Calculated properties

the orthorhombic Mn1 O6 Pt3 (100) surface (space group Cmmm) (outermost layer a half-occupied layer of O, subsurface a half-occupied layer of Pt, a half-occupied layer of O and MnPtO2) was studied in DFT (r2SCAN), where its local magnetic moment of the topmost Mn atoms equals 3.45 μ_B.
the monoclinic Tl2Cu(SeO4)2·6H2O (100) surface (space group P21/c) (outermost layer 2 O, subsurface Tl) was studied in DFT (r2SCAN), where its local magnetic moment of the topmost Cu atoms equals 0.75 μ_B.
Within DFT (r2SCAN), the trigonal Co3 Fe2 Ge1 (0001) surface (space group P-3m1) (outermost layer a half-occupied layer of Ge, subsurface Co) is found to have a local magnetic moment of the topmost Co atoms of 1.89 μ_B and a local magnetic moment of the topmost Fe atoms of 3.06 μ_B.
Within DFT (r2SCAN), the hexagonal Mn1 Si1 Ta1 (10-10) surface (space group P-62m) (outermost layer Ta, subsurface Si) is found to have a local magnetic moment of the topmost Mn atoms of 3.43 μ_B.
Within DFT (r2SCAN), the tetragonal Cl4 Gd1 Li1 (112) surface (space group I41/a) (outermost layer a half-occupied layer of Cl, subsurface Cl, a half-occupied layer of Cl and Cl) is found to have a local magnetic moment of the topmost Gd atoms of 6.94 μ_B.
The (100) surface of L10 MnPd (space group P4/mmm) (ending in half a plane of Mn over Pd) was studied in DFT (r2SCAN), where its local magnetic moment of the topmost Mn atoms equals 4.33 μ_B.
the monoclinic Ce1 K1 S4 Si1 (010) surface (space group P21/m) (outermost layer a half-occupied layer of S, subsurface KCeSiS2) was studied in r2SCAN+rVV10, where its local magnetic moment of the topmost Ce atoms equals 1.00 μ_B.
the monoclinic Al1 Cr1 O6 Y2 (10-1) surface (space group P21/c) (outermost layer 2 O, subsurface O) was studied in r2SCAN+U, where its local magnetic moment of the topmost Cr atoms equals 2.33 μ_B.
Within DFT (r2SCAN), the tetragonal Pd3 V2 (101) surface (space group I4/mmm) (outermost layer a half-occupied layer of Pd, subsurface Pd and V) is found to have a local magnetic moment of the topmost V atoms of 2.02 μ_B.
Within DFT (r2SCAN), the monoclinic Co1 Gd3 Ni1 (001) surface (space group C2/m) (outermost layer Gd, subsurface Gd and Co) is found to have a local magnetic moment of the topmost Gd atoms of 7.25 μ_B and a local magnetic moment of the topmost Co atoms of 1.35 μ_B.
Within r2SCAN+U, the orthorhombic Ba1 Ni1 O5 Y2 (100) surface (space group Immm) (outermost layer Ba1 Ni1 O5 Y2, subsurface Ba1 Ni1 O5 Y2) is found to have a local magnetic moment of the topmost Ni atoms of 1.61 μ_B.
The (001) surface of Fe5Ga2B2 (space group Cmce) (ending in 2 Fe over B) was studied in DFT (r2SCAN), where its local magnetic moment of the topmost Fe atoms equals 2.47 μ_B.
The (10-11) surface of Cs3Nb2Cl9 (space group P63/mmc) (ending in Cl over Cs) was studied in r2SCAN+rVV10, where its local magnetic moment of the topmost Nb atoms equals 0.49 μ_B.
Within DFT (r2SCAN), the (10-11) surface of Ba3Ru2IrO9 (space group R-3m) (ending in half a plane of BaO over Ba) is found to have a local magnetic moment of the topmost Ru atoms of 1.02 μ_B.
The (110) surface of CaFeO2 (space group P-421m) (ending in half a plane of Fe over O) was studied in r2SCAN+U, where its local magnetic moment of the topmost Fe atoms equals 3.17 μ_B.
the pyrochlore yttrium ruthenate (110) surface (outermost layer a half-occupied layer of YRu, subsurface 2 O) was studied in DFT (r2SCAN), where its local magnetic moment of the topmost Ru atoms equals 1.70 μ_B.